LaZn₃As₃ (C2/m, #12); DFT-PBEsol; heat of formation: -0.53 eV per atom
NaSr₇O₇F (P2₁3, #198); DFT-PBEsol; heat of formation: -2.75 eV per atom
ordered Sr₆.₅Ca₁₃.₅AlP₁₄ (P3, #143); LAK; heat of formation: -1.24 eV per atom
Co₂TaGe (I4/mmm, #139); DFT-r2SCAN; heat of formation: -0.17 eV per atom
ZnCN₂ (I-42d, #122); r²SCAN+rVV10; heat of formation: -0.17 eV per atom
Sc₄GeAs₂Te₄ (P2/m, #10); r²SCAN+rVV10; heat of formation: -1.20 eV per atom
LaPd₃Si₂ (P6/mmm, #191); DFT-r2SCAN; heat of formation: -0.76 eV per atom
RbF (P6₃/mmc, #194); r²SCAN+rVV10; heat of formation: -2.91 eV per atom [experimental value: RbF (Fm-3m): formation enthalpy -133.23 kcal/mol (298 K)]
PrFeGe₂O₇ (P2₁/c, #14); r²SCAN+U; heat of formation: -2.33 eV per atom
DyYGaAlO6 (P-1); DFT-r2SCAN; heat of formation: -3.33 eV per atom
KCu₃₂Ag₆ (P-3m1, #164); DFT-r2SCAN; heat of formation: 0.06 eV per atom
KBiO₃ (Fd-3m, #227); DFT-r2SCAN; heat of formation: -1.27 eV per atom